Mg6TiSe8 (Fm-3m) by PBEsol+U => static dielectric constant 16.7
μ-phase Fe6Ta7 by DFT (PBEsol) => density of states within about 0.4 eV of the Fermi level 1.068 states/eV per atom, spin polarisation near the Fermi level -12.50 %, largest spin moment on one atom 1.210 μB
Al3B5P5As3 (P3m1) by DFT (r2SCAN) => lattice constant a 3.481 Å, lattice constant c 23.72 Å, density 3.432 g/cm³, mean distance to the nearest neighbour 2.110 Å
Lu2SSe2 (Immm), -2% strain applied along the [001] axis by hybrid DFT (HSE06) => computed band gap 1.79 eV
Co3Sb (Pm-3m) by hybrid DFT (HSE06) (remark: doubtful) => computed smallest direct gap 1.284 eV
C14H12F4Br2N2 (P21/c) by PET-MAD-S 1.6+D3(BJ) (machine-learned potential) => lowest optical phonon at the zone centre (negative if imaginary) 26.95 cm⁻¹
ordered Sn0.5Si0.5As (I-42d) by DFT (LDA) => volume 23.2 Å³/atom
ZnSn2PbTe4 (Pmm2), 1 GPa by DFT (r2SCAN) => volume 30.9 Å³/atom
Al2PtCo (P21), -1.5% strain applied along the [100] axis by DFT (r2SCAN) => net magnetic moment 0.26 μB/atom
SiH3BrClF (Pnma) by r²SCAN+rVV10 => volume 17.7 Å³/atom
C (C2/m) by DFT (r2SCAN) => computed smallest direct gap 4.914 eV; vs measured: C (diamond, Fd-3m): smallest direct gap 7.3 eV
ZnHg2BeTe4 (R3m) by MACE-MPA-0 (machine-learned potential) (remark: without LO-TO splitting) => highest zone-center phonon frequency 442 cm-1